Computed values

| crystal | space group | system | theory | result |
|---|---|---|---|---|
| Al7BN8 | Cm | - | DFT (r2SCAN) | volume 9.8 Å³ per atom |
| Cu2CdSiS4 | Pmn21 | Si vacancy | hybrid DFT (HSE06) | transition level above valence band (+2/+1) 0.39 eV; transition level below conduction band (+2/+1) 1.94 eV; transition level above valence band (-2/-3) 1.76 eV; transition level below conduction band (-2/-3) 0.57 eV; transition level above valence band (-3/-4) 2.26 eV; transition level below conduction band (-3/-4) 0.07 eV |